{"compound": "tetragonal Sn2Mg2Ba", "space_group": "P4/nmm", "method": "PET-OMAD-S (machine-learned potential)", "enthalpy of formation [eV/atom]": -0.5}
{"compound": "rhombohedral TiZrHfS3Se3", "space_group": "R3", "method": "r2SCAN+D3(BJ)", "enthalpy of formation [eV/atom]": -1.6}
{"compound": "hexagonal Ga3Ba", "space_group": "P63/mmc", "method": "r²SCAN", "enthalpy of formation [eV/atom]": -0.4}
{"compound": "tetragonal BiGaIr2Nb2", "space_group": "I-42d", "method": "HSE", "enthalpy of formation [eV/atom]": -0.6}